## C₃Ge₂Pb (P3m1, no. 156), -1.5% uniaxial deformation along [0001]
LDA results
cell volume per atom: 13.4 Å3/atom